Calculated properties

r2SCAN predicts that Ba₄ZnAg₃Pb₄ in Imm2 (remark: doubtful: it includes the strain energy of another functional's geometry) has a mixing energy relative to BaZnPb and BaAgPb in the P63/mmc structure of -0.578 meV per atom. LDA predicts that the (111) surface of Ti6Sn2O in Fm-3m (4.8 Å film) has a calculated energy gap of 0.00 eV. r2SCAN+rVV10 predicts that v_Sb× in Cu₃SbSe₄ in P-43m (32-atom cell) has a DOS near EF (about ±0.4 eV) of 0.586 states/eV per atom. HSE06 gives Cd_Ta in M-type LuTaO₄ in C2/c (25% Cd) a calculated widest band gap in the vicinity of the Fermi level of 3.478 eV, a calculated E_LUMO − E_HOMO of 0.515 eV, a net spin magnetisation per cell of 3 Bohr magnetons and a largest single-site spin moment (m_max) of 0.806 Bohr magnetons. SevenNet-0 (machine-learned potential) gives Zr₁₂C₆As₂PSe₃ in P-62m a ΔEf of -1.13 eV per atom. PBEsol predicts that TmPtP in P-6m2 has a ΔEf of -1.26 eV per atom. HSE06 gives the (110) surface of AgAl₃ in P4/nmm (10.2 Å film) (remark: doubtful: it includes the strain energy of another functional's geometry) a specific surface energy of 1.03 J m-2. r2SCAN+rVV10+SOC gives an ultrathin sheet of Sn₂PtSe₆ in P-31m (1 layer) a ΔEf of -0.39 eV per atom. PET-MAD-S 1.6 (machine-learned potential) predicts that InGaAl6As6BiSb in Cm has an incompressibility of 60 GPa. PBEsol predicts that the (001) surface of Pd5Au2Zn2 in C2/m (11.3 Å film) has a specific surface energy of 1.60 J m-2. HSE06 gives the (100) surface of YRuSi in P4/nmm (14.6 Å film) a calculated energy gap of 0.00 eV. optB88-vdW predicts that Sc_Hf (site 3 of 4) in ordered HfS₀.₂₅Se₀.₇₅Te in Pm (1 in 8) (remark: doubtful: it includes the strain energy of another functional's geometry) has an energy of substitution of -0.45 eV.